crystal; symmetry; system; theory; remark; result
reaction Ru(Me-amd)(CO)* → Ru(Me-amd)* + CO* on Ru(0001); -; Me-amd: N,N'-dimethylacetamidinate; r²SCAN+rVV10//rev-vdW-DF2; "the same calculation in rev-vdW-DF2 missed its lab check; close to its periodic image, so may depend on the cell's size"; activation energy from the adsorbed reactant 0.25 eV
AlN (wurtzite), Zn content 16.7% and Si content 16.7% of cation sites; -; (0001) film at 0% biaxial strain, one quasi-random Al32Zn8Si8N48 cell, single domain; DFT (LDA); the same calculation in r2SCAN+rVV10 missed its lab check; d33,f along the film normal 3.47 pm/V
a-Si3N4 with 4.3 NH2/nm² and 4.3 NH/nm²; -; reaction N-H* + APTES → N-Si(OEt)2(C3H8N)* + EtOH (APTES = (3-aminopropyl)triethoxysilane), 1.16 nm² cell; r²SCAN+rVV10; "its edge-sharing tetrahedra may be unusually reactive; one patch of a glass that a learned potential made; the slab has a lower form"; newly formed Si-N bond length in the product 1.72 Å
Cu; Fm-3m; substitutional Ga on the Cu site at the 1/2⟨110⟩ 60° dislocation, Burgers vector 1/2⟨110⟩, line along ⟨110⟩, glide plane (111), one defect per 7.6 Å of line; RPBE on PBEsol geometries; the same calculation in r2SCAN missed its lab check; E_b to the dislocation, positive if attractive 0.07 eV
gaseous WSCl3; -; name: trichlorosulfidotungsten; B2GP-PLYP-D3(BJ)//ωB97X-D3(BJ); not checked against measurements; "vertical ionisation energy (VIE) 7.69 eV; IE_ad 7.46 eV; EA (vertical) 2.01 eV; adiabatic electron affinity (EA_a) 2.31 eV; negative-ion vertical detachment energy 2.52 eV"
PtS2/Ga2S3 heterobilayer with polar α-In2Se3-type Ga2S3; -; 1×1 on 1×1 cells, the polar layer strained to fit; r²SCAN+rVV10; not checked against measurements; "biaxial strain of the α-In2Se3-type Ga2S3 layer -1.82 %; magnitude of the electrostatic potential step across a lone α-In2Se3-type Ga2S3 layer on this lattice 1.647 V; ε_biax(PtS2 layer) 0.00 %"
the gas-phase dissociative electron attachment e⁻ + Ru(CO)4(PF3) → Ru(CO)4⁻ + PF3; -; -; ωB97M-V//ωB97X-D3(BJ); not checked against measurements; thermodynamic threshold energy at 0 K -0.23 eV
AlN(0001) slab in which three of every four top aluminum atoms carry NH2 and the fourth carries NH3; -; "reaction N-H* + Ru(tmm)(CO)3 → N-Ru(CO)3(tmm·H)* (with one of the surface's NH2 pulled off it and onto the Ru in the product's settled form, so that the unit has no bond to the surface; Ru(tmm)(CO)3 = tricarbonyl(trimethylenemethane)ruthenium), 1.00 nm² cell"; rev-vdW-DF2//r²SCAN+rVV10; "r2SCAN+rVV10 missed its lab check on barriers; a lower path may exist; other bonds change too; the polar slab has an unscreened field"; "activation energy from the adsorbed state 2.40 eV; TS energy relative to separated reactants 1.96 eV"
MoO2I adsorbed on the (110) facet of Mo5Si3 with Si as the terminating layer; -; -; RPBE//rev-vdW-DF2; the same calculation in rev-vdW-DF2 missed its lab check; "adsorption energy E_ads (negative = bound) -2.81 eV; formation energy relative to Mo(s), HI(g), H2O(g) and H2(g) -1.55 eV"
bare TiN(100) facet; -; "reaction Ru(dmbd)(CO)3 → Ru(dmbd)(CO)2* + CO* (dissociative adsorption; dmbd = 2,3-dimethylbutadiene), 1.16 nm² cell"; rev-vdW-DF2//r²SCAN+rVV10; r2SCAN+rVV10 missed its lab check on barriers; "activation barrier relative to the adsorbed state 0.70 eV; transition state energy with respect to the isolated reactants -0.56 eV; overall kinetic barrier (largest cumulative energy climb between any state and a later one) 0.70 eV"
vacuum-separated ZrO2 (011) slab containing 8 cation planes and constructed from the non-centrosymmetric orthorhombic structure (space group Pca2_1); -; polar axis c, with 3 × (O replaced by NH) on each face per 38 Å² cell; r²SCAN+rVV10; "not checked against measurements; it may have no barrier to the lower form; sensitive to the arrangement of H; only metastable; the k-mesh can miss a band edge"; "ionization energy at the positive polar face 4.19 eV; IE of the P⁻ face 5.22 eV; P+ surface electron affinity 1.06 eV; electron affinity of the negative polar surface 2.08 eV; calculated electronic band gap (counting any surface states) 3.14 eV"
reaction Zr(N(CH3)2)* + H* → Zr* + HN(CH3)2* on Si-terminated ZrSi2(021) (axes c < a < b); -; -; rev-vdW-DF2; this method puts whole depositions too far uphill; reaction energy at infinite separation of the adsorbed species 0.98 eV